Formula & Case & Theory & Remark & Energy of the transition state relative to the neutral dangling bond alone, H2 in the gas and a hole at the valence edge of 4H-SiC [eV] \\
\hline
a C dangling bond (backed by three Si) near the interface of SiO2 on the polar faces of 4H-SiC & 0.8 Å into the 4H-SiC from interface 2, the C face, (000-1), of 4H-SiC against SiO2, total charge +1, reaction: among the atoms of C-H + H on an anion, a step that breaks O-H and forms C-H & HSE & one path at one site in one model; a more direct path may be much lower; this method missed its lab check & -1.49 \\